Calculated properties

Calculations on tetragonal Ga2La4O [I4/mmm, tetragonal] with DFT (r2SCAN) yield a cell volume per atom of 27.8 Å³/atom.

With PET-OMat-S (machine-learned potential), we obtain for tetragonal Fe2P2Y [I4/mmm, tetragonal] a C44 of 114.2 GPa, a Poisson's ratio (Voigt–Reuss–Hill average) of 0.201, a v_L (polycrystal) of 6.788 km/s, a polycrystalline transverse sound velocity of 4.151 km/s and an elastic Debye temperature θ_D of 567.6 K.